We ran r²SCAN on AuAlGeSe4 (space group I-4) and found that its volume is 25.0 Å³ per atom.